## ThPd4Al8 (space group I4/mmm)
PBEsol results
compression modulus: 135 GPa

## tetragonal Sr$_{2}$MnVO$_{6}$ (space group No. 123)
SevenNet-l3i5 (machine-learned potential) results
compression modulus: 133 GPa

## hexagonal LiMg$_{2}$ (space group No. 187)
PBEsol results
compression modulus: 30 GPa

## ZnO (space group F-43m)
PET-MAD-S 1.6+D3(BJ) (machine-learned potential) results
compression modulus: 150 GPa
measured: ZnO (hexagonal, P63mc): bulk modulus = 143 GPa (293 K, polycrystal average from single-crystal data)

## In8Se7S (space group Cm)
MACE-MPA-0+D3(BJ) (machine-learned potential) results
compression modulus: 27 GPa

## cubic Al$_{2}$Ru (space group No. 225)
r2SCAN+rVV10 results
compression modulus: 138 GPa

## TaCoCu (space group Imma)
EAM (force field) results
compression modulus: 175 GPa

## rhombohedral ordered AgCl$_{0.5}$Br$_{0.5}$ (space group No. 166)
SevenNet-0 (machine-learned potential) results
compression modulus: 42 GPa

## monoclinic W$_{3}$MnCo$_{4}$P$_{4}$ (space group No. 6)
MACE-MPA-0 (machine-learned potential) results
compression modulus: 213 GPa

## hexagonal TaCu (space group No. 187)
MACE-MPA-0 (machine-learned potential) results
compression modulus: 135 GPa

## tetragonal CdCoO$_{2}$ (space group No. 123)
PET-OMat-S (machine-learned potential) results
remark: not the ground state
compression modulus: 143 GPa

## monoclinic ordered Ta$_{0.25}$Nb$_{0.75}$P (space group No. 5)
PBEsol results
compression modulus: 207 GPa

## monoclinic WMoS$_{2}$Se$_{2}$ (space group No. 6)
PBE+D3(BJ) results
compression modulus: 61 GPa

## orthorhombic InAl$_{2}$NAs$_{2}$ (space group No. 44)
PET-OMat-S (machine-learned potential) results
compression modulus: 81 GPa

## monoclinic PdNi$_{3}$Si$_{4}$ (space group No. 6)
GFN1-xTB (tight binding) results
remark: doubtful: it relaxed to a cell whose proportions differ from the given one's by over 8%
compression modulus: 101 GPa

## HfMoN (space group Pm)
PET-OMat-S (machine-learned potential) results
compression modulus: 223 GPa